Within r²SCAN, an O atom (bonded to 2 In and 1 Ga; 3.04 Å from the defect) at an O vacancy holding one H (charge -1; as H on metal; the missing O was bonded to 1 In, 2 Ga and 1 Zn; nearest metals Ga at 1.6 Å, Ga at 1.6 Å, Zn at 2.1 Å, In at 2.1 Å and In at 3.7 Å) in amorphous In-Ga-Zn oxide (In:Ga:Zn = 2:1:1) (remark: such values missed their lab check; a learned potential made the glass; it may ionize in a larger cell; metals trap two of the electrons, and in HSE06 such forms are almost never as stable as charge +1) is found to have a quadrupole coupling C_Q of ¹⁷O of 4.08 MHz and a field-gradient asymmetry η of 0.30. Within HSE06 on r²SCAN geometries, an O atom (bonded to 4 Zn; 2.80 Å from the defect) at an O vacancy holding two H (charge +2; as one H on metal and a hydroxyl; the missing O was bonded to 2 In and 2 Zn; nearest metals Zn at 1.9 Å, Zn at 1.9 Å, In at 2.6 Å, In at 2.9 Å and Zn at 3.3 Å) in In-Zn-O in the amorphous phase (In:Zn at. ratio 1:5) (remark: such values missed their lab check; a learned potential made the glass) is found to have a quadrupole coupling C_Q of ¹⁷O of 3.13 MHz. An O atom (bonded to 3 In and 1 Zn; 3.76 Å from the defect) at an O vacancy (charge +2; the missing O was bonded to 1 In, 1 Ga and 1 Zn; nearest metals In at 2.2 Å, Ga at 2.3 Å, Zn at 2.4 Å, Zn at 3.2 Å and Zn at 3.3 Å) in amorphous InGaZnO_x (In/Ga/Zn molar ratio 1/1/2) was studied in LAK on r²SCAN geometries (remark: such values missed their lab check; a learned potential made the glass), where its quadrupole coupling C_Q of ¹⁷O equals 3.24 MHz. Within LAK on r²SCAN geometries, an O atom (bonded to 2 In and 1 Ga; 3.36 Å from the defect) at an O vacancy holding one H (charge +1; as H on metal; the missing O was bonded to 1 In and 2 Ga; nearest metals Ga at 1.7 Å, Ga at 1.8 Å, In at 2.6 Å, Ga at 3.3 Å and In at 3.7 Å) in In-Ga-O in the amorphous phase (In:Ga at. ratio 1:5) (remark: such values missed their lab check; a learned potential made the glass) is found to have a quadrupole coupling C_Q of ¹⁷O of 4.97 MHz. Within r²SCAN, an O atom (bonded to 3 In and 1 Ga; 2.99 Å from the defect) at interstitial H (charge -1; as a hydroxyl; nearest metals In at 2.6 Å, Zn at 2.6 Å, In at 2.7 Å, Ga at 2.8 Å and Ga at 3.0 Å) in amorphous InGaZnO_x (In/Ga/Zn molar ratio 3/2/1) (remark: such values missed their lab check; a learned potential made the glass; it may ionize in a larger cell; metals trap two of the electrons, and in HSE06 such forms are almost never as stable as charge +1) is found to have a quadrupole coupling C_Q of ¹⁷O of 2.42 MHz and a field-gradient asymmetry η of 0.27. An O atom (bonded to 1 In and 3 Zn; 3.26 Å from the defect) at interstitial H (charge -1; as a hydroxyl; nearest metals Zn at 2.3 Å, Zn at 2.5 Å, In at 2.8 Å, Zn at 3.3 Å and In at 3.3 Å) in In-Zn-O in the amorphous phase (In:Zn at. ratio 1:1) was studied in LAK on r²SCAN geometries (remark: such values missed their lab check; a learned potential made the glass; it may ionize in a larger cell; metals trap two of the electrons, and in HSE06 such forms are almost never as stable as charge +1; the sign means little, as η is near 1), where its quadrupole coupling C_Q of ¹⁷O equals -1.74 MHz. Within HSE06 on r²SCAN geometries, an O atom (bonded to 3 In and 2 Zn; to 3 In and 1 Zn without the defect; 2.79 Å from the defect) at an O vacancy holding two H (charge 0; as two H on metals; the missing O was bonded to 3 In and 1 Zn; nearest metals In at 2.1 Å, In at 2.1 Å, Zn at 2.3 Å, In at 2.5 Å and Zn at 2.9 Å) in amorphous InGaZnO_x (In/Ga/Zn molar ratio 3/1/1) (remark: such values missed their lab check; a learned potential made the glass) is found to have a quadrupole coupling C_Q of ¹⁷O of -1.35 MHz. Within r²SCAN, an O atom (bonded to 2 Ga and 1 Zn; 3.39 Å from the defect) at an O vacancy (charge 0; the missing O was bonded to 1 Ga and 2 Zn; nearest metals Ga at 1.5 Å, Zn at 1.6 Å, Zn at 2.5 Å, Ga at 3.2 Å and Ga at 3.5 Å) in Ga-Zn-O in the amorphous phase (Ga:Zn at. ratio 5:1) (remark: such values missed their lab check; a learned potential made the glass) is found to have a quadrupole coupling C_Q of ¹⁷O of 5.78 MHz and a field-gradient asymmetry η of 0.59. An O atom (bonded to 2 In and 2 Zn; to 3 In and 2 Zn without the defect; 3.25 Å from the defect) at interstitial H (charge +1; as a hydroxyl; nearest metals Ga at 2.3 Å, In at 2.5 Å, Ga at 2.8 Å, In at 2.9 Å and Zn at 3.0 Å) in amorphous InGaZnO_x (In/Ga/Zn molar ratio 5/1/3) was studied in r²SCAN (remark: such values missed their lab check; a learned potential made the glass; includes a lasting rearrangement of the glass; the sign means little, as η is near 1), where its quadrupole coupling C_Q of ¹⁷O equals -1.83 MHz and its field-gradient asymmetry η equals 0.92. Within r²SCAN, an O atom (bonded to 4 Ga; to 3 Ga without the defect; 3.50 Å from the defect) at an O vacancy (charge +2; the missing O was bonded to 3 Ga; nearest metals Ga at 1.9 Å, Ga at 1.9 Å, Ga at 2.1 Å, Ga at 3.2 Å and Zn at 3.5 Å) in amorphous Ga-Zn oxide (Ga:Zn = 2:1) (remark: such values missed their lab check; a learned potential made the glass; includes a lasting rearrangement of the glass) is found to have a quadrupole coupling C_Q of ¹⁷O of 3.60 MHz and a field-gradient asymmetry η of 0.63. Within LAK on r²SCAN geometries, an O atom (bonded to 1 Ga and 3 Zn; 3.00 Å from the defect) at an O vacancy holding one H (charge -1; as H on metal; the missing O was bonded to 2 Ga and 2 Zn; nearest metals Zn at 1.3 Å, Ga at 1.9 Å, Ga at 2.4 Å, Zn at 2.5 Å and Zn at 2.9 Å) in amorphous InGaZnO_x (In/Ga/Zn molar ratio 1/1/4) (remark: such values missed their lab check; a learned potential made the glass; metals trap two of the electrons, and in HSE06 such forms are almost never as stable as charge +1) is found to have a quadrupole coupling C_Q of ¹⁷O of -3.03 MHz. Within LAK on r²SCAN geometries, an O atom (bonded to 1 In, 1 Ga and 1 Zn; 2.69 Å from the defect) at interstitial H (charge -1; as H on metal; nearest metals Zn at 1.7 Å, Zn at 1.9 Å, Zn at 2.5 Å, Zn at 2.8 Å and Zn at 3.1 Å) in amorphous InGaZnO_x (In/Ga/Zn molar ratio 2/1/3) (remark: such values missed their lab check; a learned potential made the glass; usually not the lowest form at this charge; includes a lasting rearrangement of the glass) is found to have a quadrupole coupling C_Q of ¹⁷O of 4.06 MHz. An O atom (bonded to 1 In, 2 Ga and 1 Zn; 3.01 Å from the defect) at interstitial H (charge -1; as H on metal; nearest metals Ga at 1.5 Å, Ga at 2.7 Å, Ga at 2.8 Å, Ga at 3.2 Å and Zn at 3.3 Å) in low-density amorphous InGaZnO4 (5.53 g/cm³) was studied in LAK on r²SCAN geometries (remark: such values missed their lab check; a learned potential made the glass; usually not the lowest form at this charge; includes a lasting rearrangement of the glass), where its quadrupole coupling C_Q of ¹⁷O equals 2.05 MHz. An O atom (bonded to 4 In; 3.34 Å from the defect) at an O vacancy (charge 0; the missing O was bonded to 3 In; nearest metals In at 1.6 Å, In at 1.9 Å, In at 2.3 Å, In at 3.3 Å and In at 3.5 Å) in In-Ga-O in the amorphous phase (In:Ga at. ratio 2:1) was studied in LAK on r²SCAN geometries (remark: such values missed their lab check; a learned potential made the glass), where its quadrupole coupling C_Q of ¹⁷O equals 2.39 MHz. Within LAK on r²SCAN geometries, an O atom (bonded to 3 Ga; 2.90 Å from the defect) at interstitial H (charge -1; as a hydroxyl; nearest metals Ga at 2.5 Å, Ga at 2.6 Å, Ga at 3.1 Å, Ga at 3.1 Å and Ga at 3.2 Å) in a-Ga2O3 (remark: such values missed their lab check; a learned potential made the glass; metals trap two of the electrons; includes a lasting rearrangement of the glass) is found to have a quadrupole coupling C_Q of ¹⁷O of 3.50 MHz. An O atom (bonded to 1 In and 2 Ga; 2.60 Å from the defect) at an O vacancy holding one H (charge +1; as H on metal; the missing O was bonded to 2 In and 2 Ga; nearest metals Ga at 1.9 Å, Ga at 2.2 Å, In at 2.4 Å, In at 2.4 Å and Zn at 3.5 Å) in amorphous InGaZnO_x (In/Ga/Zn molar ratio 2/3/1) was studied in LAK on r²SCAN geometries (remark: such values missed their lab check; a learned potential made the glass), where its quadrupole coupling C_Q of ¹⁷O equals 3.93 MHz. Within r²SCAN with semicore states, an O atom (bonded to 3 Ga at 1.86 to 2.03 Å) in Ga-Zn-O in the amorphous phase (Ga:Zn at. ratio 1:1) (melt-quench model no. 8, without defects) (remark: such values missed their lab check; a learned potential made the glass; the sign means little, as η is near 1) is found to have a quadrupole coupling C_Q of ¹⁷O of 5.05 MHz. An O atom (bonded to 1 Ga and 2 Zn; to 1 Ga and 3 Zn without the defect; 3.93 Å from the defect) at an O vacancy with one H 2.3 Å away (charge -1; as H on metal; the missing O was bonded to 1 Ga and 3 Zn; the metals nearest to the vacant site are Ga at 1.5 Å, Zn at 1.7 Å, Zn at 1.7 Å, Zn at 2.6 Å and In at 3.4 Å) in amorphous InGaZnO_x (In/Ga/Zn molar ratio 1/3/6) was studied in r²SCAN (remark: such values missed their lab check; a learned potential made the glass; metals trap two of the electrons, and in HSE06 such forms are almost never as stable as charge +1), where its quadrupole coupling C_Q of ¹⁷O equals 4.12 MHz and its field-gradient asymmetry η equals 0.71. An O atom (bonded to 2 In, 1 Ga and 1 Zn; 3.51 Å from the defect) at interstitial H (charge +1; as a hydroxyl; nearest metals Zn at 2.5 Å, In at 2.7 Å, Zn at 2.7 Å, In at 2.8 Å and In at 3.5 Å) in amorphous InGaZnO_x (In/Ga/Zn molar ratio 2/1/2) was studied in HSE06 on r²SCAN geometries (remark: such values missed their lab check; a learned potential made the glass; includes a lasting rearrangement of the glass), where its quadrupole coupling C_Q of ¹⁷O equals -3.15 MHz. An O atom (bonded to 4 In; 2.88 Å from the defect) at an O vacancy holding two H (charge 0; as two H on metals; the missing O was bonded to 3 In; nearest metals In at 2.0 Å, In at 2.1 Å, In at 2.2 Å, In at 3.3 Å and Zn at 3.3 Å) in In-Zn-O in the amorphous phase (In:Zn at. ratio 5:1) was studied in LAK on r²SCAN geometries (remark: such values missed their lab check; a learned potential made the glass), where its quadrupole coupling C_Q of ¹⁷O equals -3.09 MHz. An O atom (bonded to 4 In; 2.27 Å from the defect) at an O vacancy (charge +2; the missing O was bonded to 4 In; nearest metals In at 2.0 Å, In at 2.6 Å, In at 2.6 Å, In at 2.7 Å and In at 3.6 Å) in amorphous InGaZnO_x (In/Ga/Zn molar ratio 4/1/1) was studied in r²SCAN (remark: such values missed their lab check; a learned potential made the glass; includes a lasting rearrangement of the glass; the sign means little, as η is near 1), where its quadrupole coupling C_Q of ¹⁷O equals -1.01 MHz and its field-gradient asymmetry η equals 0.92. Within LAK on r²SCAN geometries, an O atom (bonded to 2 In and 1 Ga at 1.85 to 2.05 Å) in In-Ga-O in the amorphous phase (In:Ga at. ratio 1:2) (melt-quench model no. 3, without defects) (remark: such values missed their lab check; a learned potential made the glass) is found to have a quadrupole coupling C_Q of ¹⁷O of 2.29 MHz. An O atom (bonded to 1 In and 4 Zn; 3.07 Å from the defect) at an O vacancy holding one H (charge +1; as H on metal; the missing O was bonded to 2 In and 2 Zn; nearest metals Zn at 1.9 Å, In at 2.1 Å, In at 2.2 Å, Zn at 2.7 Å and Zn at 3.4 Å) in In-Zn-O in the amorphous phase (In:Zn at. ratio 1:2) was studied in HSE06 on r²SCAN geometries (remark: such values missed their lab check; a learned potential made the glass; includes a lasting rearrangement of the glass; the sign means little, as η is near 1), where its quadrupole coupling C_Q of ¹⁷O equals -1.43 MHz. An O atom (bonded to 1 Ga and 2 Zn; 3.90 Å from the defect) at an O vacancy (charge +2; the missing O was bonded to 2 Ga and 1 Zn; nearest metals Ga at 1.9 Å, Zn at 2.6 Å, Ga at 2.6 Å, Ga at 3.3 Å and Zn at 3.4 Å) in amorphous InGaZnO_x (In/Ga/Zn molar ratio 1/3/2) was studied in LAK on r²SCAN geometries (remark: such values missed their lab check; a learned potential made the glass), where its quadrupole coupling C_Q of ¹⁷O equals -2.80 MHz.